Compound, Symmetry, Theory, Result
C14H8AuFeN7, "C2/m, monoclinic", r2SCAN+rVV10, quadrupole asymmetry parameter for iron 0.24; principal EFG component Vzz at the Au site -93.1 ×10²¹ V/m²; quadrupole asymmetry parameter for gold 0.06; magnitude of CQ(Au) 1231 MHz; maximum gold nuclear quadrupole resonance (NQR) frequency 616 MHz
Ta2NbPt3, "Pmma, orthorhombic", r²SCAN, quadrupole asymmetry parameter for tantalum 0.53; quadrupole asymmetry parameter for niobium 0.54
Mg2Ag8Au, C2/m, r²SCAN, quadrupole asymmetry parameter for magnesium 0.06; principal EFG component Vzz at the Au site 3.53 ×10²¹ V/m²; quadrupole asymmetry parameter for gold 0.10
LaIr2Si, "Cmcm, orthorhombic", r²SCAN, quadrupole asymmetry parameter for lanthanum 0.12